Calculated properties

A substitutional calcium impurity at the gallium site neighboring a substitutional silicon impurity at the gallium site in wurtzite GaN (charge +1, spin 1/2, about C1 symmetry, nucleus: Ca with 4 N at 2.20 to 2.26 Å, part of the defect, 2.26 Å from the atom with the most spin) was studied in HSE06 (remark: the isotropic part lacks core polarization), where its smallest-magnitude principal value of the ⁴³Ca hyperfine tensor equals -9.27 MHz, its Ca-43 hyperfine principal value with the intermediate modulus equals -9.33 MHz and its largest principal ⁴³Ca hyperfine interaction constant by absolute value equals -29.8 MHz.